Simulation summary

(11-2)-oriented intermetallic Zr2CuGa3 surface in Cm, No. 8; r2SCAN meta-GGA; surface energy: 1.62 J/m2
zirconium nitride (Zr2N) in P4_2/mnm, No. 136, (110) surface plane; DFT (PBEsol); surface energy: 2.24 J/m2